{"formula": "RbI₃", "sg": "Pnma", "case": "excess electron self-trapped as a small polaron", "xc": "r2SCAN+rVV10", "trapping energy [eV]": 0.95, "level below conduction band [eV]": 1.78, "distortion energy [eV]": 0.83, "hopping barrier [eV]": 0.37}
{"formula": "K₃SbSe₃", "sg": "P2₁3", "case": "(2 1 0) surface, Sb-terminated, with K and Se beneath, from the bulk band edges", "xc": "r2SCAN+rVV10", "ionization energy [eV]": 4.5}
{"formula": "NdAuSn", "sg": "P63/mmc", "case": "(21-30) surface, ending in half a plane of Nd over AuSn", "xc": "r2SCAN meta-GGA", "outer atoms move out from slab middle (Nd) [Å]": -0.33}
{"formula": "Na₄AgF₅", "sg": "Immm", "case": "F vacancy (V_F), Wyckoff 4j, (x, y, z) = (0.5, 0, 0.11), defect E_f minimized over growth conditions", "xc": "r2SCAN with HSE06 band edges", "remark": "further charges may be stable", "formation energy with Fermi level at valence band top (charge +1) [eV]": 0.76, "formation energy with Fermi level at valence band top (charge 0) [eV]": 2.99, "formation energy with Fermi level at valence band top (charge -1) [eV]": 5.68}
{"formula": "LaNi₂Rh₃", "sg": "P6/mmm", "case": "(0001) surface, terminated by a half layer of LaNi₂, with 3 Rh beneath", "xc": "r2SCAN meta-GGA", "work function [eV]": 3.3}
{"formula": "MgZn₂Se₃", "sg": "Cc", "case": "N-on-Se substitution (N_Se), 4a (0.37, 0.41, 0.12), allowed μi giving the lowest defect ΔHf", "xc": "r2SCAN with HSE06 band edges", "remark": "further charges may be stable", "formation energy with Fermi level in mid gap [eV]": 1.62}
{"formula": "CuAu-ordered InAlAs₂", "case": "interstitial As (Asᵢ)", "xc": "HSE06 hybrid DFT", "remark": "further charges may be stable", "transition level above valence band (+3/+1) [eV]": 0.06, "transition level below conduction band (+3/+1) [eV]": 1.47, "transition level above valence band (+1/0) [eV]": 0.88, "transition level below conduction band (+1/0) [eV]": 0.65, "transition level above valence band (0/-1) [eV]": 0.96, "transition level below conduction band (0/-1) [eV]": 0.57}
{"formula": "M-LiTa₃O₈", "case": "C-on-O substitution (C_O), 8f lattice site located at 0.12, 0.32, 0.08", "xc": "HSE06 hybrid DFT", "transition level above valence band (+4/+2) [eV]": 2.82, "transition level below conduction band (+4/+2) [eV]": 2.16, "transition level above valence band (+2/+1) [eV]": 3.23, "transition level below conduction band (+2/+1) [eV]": 1.75}